BiSb3S4Te2 in Pm; HSE06+D3(BJ) (remark: doubtful: the cell and its end members may not have kept one structure); formation energy referenced to the R-3m phases of Bi2S2Te and Sb2S2Te: -8.204 meV/atom